Calculated properties

| formula | symmetry | case | method | remark | result |
|---|---|---|---|---|---|
| orthorhombic Ca$_{3}$P$_{4}$ | Fdd2, #43 | holes | r2SCAN+SOC | The undoped crystal's own electrons and holes change the coefficient by 10 μV/K or more up to 10¹⁹ per cm³ at 900 K, and the second set's often at heavier doping and lower temperature too. Those values hang on the gap, and on giving electrons and holes the same relaxation time. r2SCAN usually makes a gap too narrow. HSE06 gives these bands a gap of 1.47 eV | Seebeck coefficient S at T = 900 K and doping concentration 1e+18 cm⁻³ 182 uV/K; Seebeck coefficient S at T = 900 K and doping concentration 1e+19 cm⁻³ 559 uV/K; Seebeck coefficient S at T = 900 K and doping concentration 1e+20 cm⁻³ 375 uV/K; Seebeck coefficient S at T = 900 K and doping concentration 1e+21 cm⁻³ 180 uV/K |
| monoclinic CdS$_{3}$Zn$_{2}$ | Cc, #9 | electrons | HSE06+SOC | - | Seebeck coefficient S at T = 900 K and doping concentration 1e+18 cm⁻³ -428 uV/K; Seebeck coefficient S at T = 900 K and doping concentration 1e+19 cm⁻³ -237 uV/K; Seebeck coefficient S at T = 900 K and doping concentration 1e+20 cm⁻³ -86 uV/K |
| triclinic F$_{6}$GeSn$_{2}$ | P-1, #2 | holes | r2SCAN+SOC | - | Seebeck coefficient S at T = 900 K and doping concentration 1e+18 cm⁻³ 744 uV/K; Seebeck coefficient S at T = 900 K and doping concentration 1e+19 cm⁻³ 545 uV/K; Seebeck coefficient S at T = 900 K and doping concentration 1e+20 cm⁻³ 347 uV/K; Seebeck coefficient S at T = 900 K and doping concentration 1e+21 cm⁻³ 148 uV/K |
| cubic CuS$_{8}$Sc$_{5}$ | F-43m, #216 | holes | r2SCAN+SOC | The undoped crystal's own electrons and holes change the coefficient by 10 μV/K or more up to 10¹⁸ per cm³ at 900 K, and the second set's often at heavier doping and lower temperature too. Those values hang on the gap, and on giving electrons and holes the same relaxation time. r2SCAN usually makes a gap too narrow. HSE06 gives these bands a gap of 2.09 eV | Seebeck coefficient S at T = 900 K and doping concentration 1e+18 cm⁻³ 272 uV/K; Seebeck coefficient S at T = 900 K and doping concentration 1e+19 cm⁻³ 603 uV/K; Seebeck coefficient S at T = 900 K and doping concentration 1e+20 cm⁻³ 414 uV/K; Seebeck coefficient S at T = 900 K and doping concentration 1e+21 cm⁻³ 215 uV/K |